Simulation summary

## β-tantalum oxynitride (space group No. 14)
DFT-PBEsol results
net moment: 0.00 μB/atom